Calculated properties

gas-phase dissociation Ti(NH2)3(NMe2)⁺ → Ti(NH2)3⁺ + NMe2
functional: ωB97M-V//ωB97X-D3(BJ)
remark: not checked against measurements
dissociation energy at 0 K: 2.37 eV

gas-phase dissociation GeMe2(tBu)⁻ → GeMe2⁻ + tBu
functional: ωB97M-V//ωB97X-D3(BJ)
remark: not checked against measurements
dissociation energy at 0 K: 2.52 eV

unimolecular gas-phase decomposition of the rearranged CHBrI2 monocation to CHI2 + Br⁺
functional: ωB97M-V//ωB97X-D3(BJ)
remark: not checked against measurements
dissociation energy at 0 K: 5.00 eV

gas-phase dissociation nBuSH⁺ → CH3CH2CH2CHSH + H⁺, parent molecule: 1-butanethiol
functional: ωB97M-V//ωB97X-D3(BJ)
remark: not checked against measurements
dissociation energy at 0 K: 8.45 eV